Simulation summary

DFT-r2SCAN gives Ba3Au3Zn8 (C2/m) a mean Ba Bader volume of 26.4 Å³, a mean Au Bader volume of 28.4 Å³ and a mean Zn Bader volume of 19.5 Å³.